ZrO2(CO2) in C2, no spin by r²SCAN+rVV10 => ΔH_f -2.51 eV atom⁻¹
Cr2Sn in Fmmm by r²SCAN => atomic volume 18.0 Å3/atom
Pd2O(SO4) in P-1 by r²SCAN+rVV10 => ΔH_f -0.75 eV atom⁻¹
RuFe3Y2 in No. 166, (02-21) face by r²SCAN => surface energy per unit area 1.62 J/m²
Th2PON in No. 156 by r²SCAN+rVV10 => atomic volume 19.2 Å3/atom
Cs2NiCoO4 in C2 by r²SCAN+U => shear modulus 19 GPa, tensile modulus 51 GPa
Mo2ZrO7 in No. 65 by r²SCAN+rVV10 => calculated density 5.10 g cm⁻³, E_hull (compound itself excluded from the hull) 222 meV per atom, cohesive energy E_c 6.20 eV atom⁻¹, electronic density of states at the Fermi level N(E_F) 0.24 per eV per atom
Ti2Mg2Se5 in No. 1 by r²SCAN+rVV10 => calculated density 4.82 g cm⁻³, E_hull (compound itself excluded from the hull) 49 meV per atom, cohesive energy E_c 4.36 eV atom⁻¹, electronic density of states at the Fermi level N(E_F) 0.09 per eV per atom